Within r2SCAN+rVV10, ZnCdAsI [#160] is found to have a mean atoms-in-molecules (AIM) charge on Cd of 0.60 e, a mean atoms-in-molecules (AIM) charge on Zn of 0.55 e, a mean atoms-in-molecules (AIM) charge on As of -0.71 e and a mean atoms-in-molecules (AIM) charge on I of -0.44 e.
Within DFT (r2SCAN), Ga₂Ru₃Mo [#123] is found to have a mean atoms-in-molecules (AIM) charge on Mo of 0.76 e, a mean atoms-in-molecules (AIM) charge on Ru of -0.61 e and a mean atoms-in-molecules (AIM) charge on Ga of 0.53 e.
Pb₂Tl₂KBr₇ [#44] was studied in r2SCAN+rVV10, where its mean atoms-in-molecules (AIM) charge on K equals 0.87 e, its mean atoms-in-molecules (AIM) charge on Tl equals 0.70 e, its mean atoms-in-molecules (AIM) charge on Pb equals 1.17 e and its mean atoms-in-molecules (AIM) charge on Br equals -0.66 e.
Cs3MnO4 [Imm2] was studied in r2SCAN+U, where its mean atoms-in-molecules (AIM) charge on Cs equals 0.85 e, its mean atoms-in-molecules (AIM) charge on Mn equals 1.94 e and its mean atoms-in-molecules (AIM) charge on O equals -1.12 e.